a Ge monovacancy in the vicinity of the Si₀.₅Ge₀.₅(001)/SiO₂ interface with Si₀.₅Ge₀.₅ epitaxially strained to Si (4.9 Å into the Si0.5Ge0.5 from interface 2, at a site bonded to 2 Ge + 2 Si) was studied in r²SCAN (remark: one site in one model; a nearby site is lower; a lower state of another sort isn't counted; the defect moves or rebonds away from this site; not converged with the cell's size; the same calculation in HSE06 missed its lab check), where its (-1/-2) charge transition level above the VBM of Si₀.₅Ge₀.₅ equals 0.38 eV. Within HSE06-D3(BJ)//r²SCAN+rVV10, the reaction O-WCl4* + BEt3 → O-WEtCl3* + BEt2Cl (ligand swap with a co-reactant; following O-H* + WCl5 → O-WCl4* + HCl; the grafted W is bonded to one O and one OH of the surface) on α-cristobalite SiO2(101) with 4.9 single silanols per nm² (1.63 nm² cell) (remark: not checked against measurements; the reference surface relaxed to a lower form) is found to have an adsorption energy prior to reaction, negative for binding of -0.66 eV, a reaction energy from separated reactants to separated products of -0.07 eV, an energy of reaction from isolated reactants to isolated products, at the best site identified of -0.09 eV, a pre-desorption reaction energy, from separated reactants to adsorbed products of -0.33 eV and a desorption energy of the volatile product of 0.26 eV. Within DD-RSH-CAM, a substitutional Fe impurity at the Y site (Fe_Y) in trigonal yttrium oxide fluoride is found to have a distance between Fe and its nearest neighbor O in the 0 charge state of 1.92 Å, an off-centre displacement of the Fe atom at charge 0 of 0.53 Å, a distance between Fe and its nearest neighbor O in the -1 charge state of 2.03 Å, an off-centre displacement of the Fe atom at charge -1 of 0.37 Å, a distance between Fe and its nearest neighbor O in the -2 charge state of 1.94 Å and an off-centre displacement of the Fe atom at charge -2 of 0.87 Å. a Si dangling bond (backed by two O and one Si) with added Cl near the interface of SiO2 on Si(111) (1.4 Å into the amorphous SiO2 from interface 1) was studied in HSE06 (remark: one site in one model; the site was built around H, so may be tight; a lower structure may be missing; not checked against measurements), where its energy change on passivation, with atoms exchanged with Cl₂ molecules and the Fermi level at the centre of the silicon band gap (negative if energy is released) equals -3.16 eV and its ΔE_rxn for passivation (HCl in, 1/2 H₂ out, EF at Si midgap, neg. = exothermic) equals -2.18 eV. Within PBEsol, S randomly substituted for Rh in elemental rhodium [#225] (5.8 per 100 lattice sites) (remark: many defects may have changed form on relaxing) is found to have a g(EF), electronic density of states per atom at the Fermi level of 1.2 states/(eV atom). Within r²SCAN, the 17 O atoms (those within 4 Å of the defect) at an O vacancy with one H 2.4 Å away (charge -1; as H on metal; the missing O was bonded to 2 In and 2 Zn; the metals nearest to the vacant site are In at 1.8 Å, Zn at 2.2 Å, In at 2.4 Å, Zn at 2.4 Å and Zn at 3.5 Å) in non-crystalline In-Zn oxide of metal composition In:Zn = 1:2 (remark: not checked against measurements; a learned potential made the glass; it may ionize in a larger cell; metals trap two of the electrons, and in HSE06 such forms are almost never as stable as charge +1; without the cell's charged background, about 0.2 eV higher per unit of positive charge) is found to have an average defect-induced change in the initial-state O 1s binding energy of the same atoms of -0.04 eV. The La-H pair (La_Zr–Hᵢ) in ordered Hf₀.₅Zr₀.₅O₂ [#7] (polar orthorhombic phase, Hf and Zr in alternate (001) planes, charge -2, C1 symmetry, local vibrational mode: the 2nd highest of 3) was studied in r²SCAN, where its harmonic wavenumber ν̃ equals 1182 cm^-1, its vibrational wavenumber in the harmonic approximation using a cell with 96 sites and a single k point equals 1195 cm^-1 and its wavenumber ν̃ in the harmonic approximation for ²H on the defect's H site equals 864 cm^-1. Within RPBE, a single Os adatom on Fe(100) is found to have a ΔE for adatom–surface atom exchange of -0.447 eV. An In atom (bonded to 5 O and 1 H; to 6 O without the defect; 2.12 Å from the defect) at an O vacancy holding one H (charge +1; as H on metal; the missing O was bonded to 2 In and 2 Zn; nearest metals Zn at 1.9 Å, Zn at 1.9 Å, In at 2.1 Å, In at 2.5 Å and Zn at 3.7 Å) in amorphous In-Ga-Zn-O (In:Ga:Zn = 3:1:1) was studied in r²SCAN (remark: such values missed their lab check, which had only other elements; a learned potential made the glass), where its C_Q(¹¹⁵In) equals -203 MHz and its EFG tensor asymmetry equals 0.51. Within rev-vdW-DF2, the band of the O-H stretch of hydrogen-bonded OH bonded to two Hf (the 2nd highest in wavenumber of 3 such; one mode per cell) at the reacting site after the step O-H* + TaCl5 → O-TaCl4* + HCl on hydroxylated m-HfO₂(1̄11) surface (OH coverage: 2.3 nm⁻² terminal, 2.3 nm⁻² bridging) (1.3 nm² cell) (remark: such values missed their lab check in r2SCAN+rVV10; the product may have lower forms) is found to have a band position (harmonic approximation) of 3133 cm^-1. an O vacancy near an interface of the ZrO₂/SiO₂/Si(001) stack (0.1 Å into the amorphous SiO2 from interface 3, the second interface of SiO2 with ZrO2, at a site bonded to 3 Zr) was studied in HSE06 (remark: one site in one model; shallow levels aren't counted), where its stable charge state at the Si VBM equals 1 e and its stable defect charge at the n-type limit of the Si gap (EF = E_CBM) equals 0.00 e. the reaction Ti(cyclo[CCHCHCHCHCH])(C6H6)* → Ti(C6H6)* + cyclo[CCHCHCHCHCH]* on Si/Ti-terminated C54-TiSi2(131) (axes a < b < c) was studied in rev-vdW-DF2 (remark: this method missed its lab check), where its transition-state energy relative to the adsorbed reactant equals 0.76 eV. Within r²SCAN+rVV10, polar orthorhombic (Pca21) Hf0.5Zr0.5O2 with Ce on 12.5% of the cation sites (clamped to the polar phase's (111) plane at +2% biaxial strain, in its own lowest orientation, one quasi-random Hf14Zr14Ce4O64 cell) is found to have a unit-cell volume per cation site of 35.31 Å^3 and a mean of the two in-plane normal stresses (positive in tension) of 6.5 GPa. The ligand transfer F* + In(CH3)3 → CH3* + InF(CH3)2, which hands CH3 to a top Al atom (originally bonded to 2 O and 2 F) on a-Al₂O₃ with an areal fluorine density of 7.2×10¹⁴ cm⁻² (1.11 nm² cell) was studied in r²SCAN+rVV10 (remark: one patch of a glass that a learned potential made; the surface is metastable, as it has a lower form), where its new C–Al bond length in the product equals 1.92 Å. Within HSE06, the F-In pair (F_O–In_Sn) in cassiterite (tin(IV) oxide) (charge +1, spin 1/2, about Cs symmetry, nucleus: Sn with 6 O at 2.04 to 2.09 Å, 4.79 Å from the atom with the most spin, mean of 2 alike) (remark: the isotropic part lacks core polarization) is found to have an a_iso(¹¹⁹Sn) of 16.7 MHz and a ¹¹⁹Sn dipolar hyperfine coupling T (A∥ = a_iso + 2T) of -0.89 MHz. The band of the symmetric Mo-O stretch of OH bonded to three Mo (one mode per cell) at the reacting site after the step H2O → OH* + H* (H2O dissociates at a bond to H) on Mo(110) (clean) (1.1 nm² cell) was studied in PBEsol (remark: the product may have lower forms), where its d_avg of the bonds involved in the stretching mode equals 2.161 Å. HCOOH* + F* → HCOO* + HF* on Ru(0001) predosed to 11.8 F per nm² (1.02 nm² cell) was studied in rev-vdW-DF2 (remark: this method missed its lab check on clean surfaces' barriers; an adsorbed state may be short-lived; only an estimate, as no saddle converged), where its reverse activation energy relative to the separately adsorbed products equals 1.23 eV. Vacancy-assisted Os migration in gold dialuminide [#225] (on Al's site, paired with a vacancy of Al) was studied in PBEsol on r²SCAN geometries (remark: not checked against measurements; activation energies built on it missed their lab check), where its migration barrier in all three dimensions equals 2.53 eV and its peak energy of the highest impurity–vacancy exchange step, measured from the most strongly bound impurity–vacancy pair equals 2.53 eV. A Ga atom (bonded to 4 O; 3.97 Å from the defect) at an O vacancy (charge 0; the missing O was bonded to 2 Ga and 1 Zn; nearest metals Ga at 1.2 Å, Ga at 1.5 Å, Zn at 2.7 Å, Ga at 3.5 Å and Zn at 3.6 Å) in non-crystalline Ga-Zn oxide of metal composition Ga:Zn = 2:1 was studied in HSE06 on r²SCAN geometries (remark: such values missed their lab check; a learned potential made the glass; includes a lasting rearrangement of the glass), where its gallium-71 quadrupolar coupling C_Q equals -18.7 MHz. Within DD-PBE0 on r²SCAN geometries, an extra Co atom in amorphous LaAlO3 (Fermi level at mid-gap) (remark: not checked against measurements; a learned potential made the glass) is found to have a preferred charge state of 2 e. Within HSE06-D3(BJ)//r²SCAN+rVV10, the etch step (*Si)2(*SiCl)SiCl + HCl(g) → (*Si)2SiCl2 + *SiHCl (HCl breaking the Si-Si dimer bond; doped with As; As in place of a subsurface Si, two bonds from the site) on Si(100)-(2×1), with one Cl on each dimer atom (1.18 nm² cell) (remark: a state is metallic, and so sensitive to the k-mesh; its electronic state is in doubt; its k-points omit Γ, so the gap may be too wide) is found to have a calculated thin-slab bandgap (before the etch step, surface states included) of 0.00 eV and a calculated electronic band gap of the thin slab in the transition structure, with surface states included of 0.00 eV. Within DD-r²SCAN, the Ca-vacancy pair (Ca_Ga–V_O) in β-gallium sesquioxide [#12] (on the O site with 3 Ga neighbours at a mean 1.91 Å and the Ga site with 6 O neighbours at a mean 2.00 Å, net spin 0 μB at charge +1 and 1 μB at charge 0) (remark: one charge is never the lowest (negative U); one vibration describes it poorly; from an extrapolated curve; such barriers missed their lab check, and real ones can be far lower) is found to have a classical electron capture barrier at charge +1 from the configuration coordinate diagram of 0.19 eV and a Marcus barrier for electron capture in charge state +1 of 0.08 eV. Sc(OH)F(H₂O)-OSc(OH)₂(H₂O) + H₂O₂ in water, first intermediate of Sc-O bond cleavage without O-O scission of H₂O₂ (cluster model of Sc₂O₃) (3 further explicit waters, etchant at 1 mol/L, a path on which the metal first binds the new group; at this point: with the bond whole and a new group other than water on the metal) was studied in B3LYP-D4/C-PCM, where its internuclear distance of the scissile Sc–O bond to the leaving group equals 2.069 Å. Within RPBE on rescaled r²SCAN geometries, interstitial B (Bᵢ) in divanadium nitride [#162] (under 1 bar each of B2H6 and H2, if no compound forms) (remark: not checked against measurements; the lowest interstitial has a host atom off its site, which may take a high barrier to reach; in the undisturbed crystal it would dissolve less, bind to vacancies more strongly and perhaps move faster) is found to have a common logarithm of the equilibrium B-to-host atom ratio in solid solution at 100 °C of -3.3.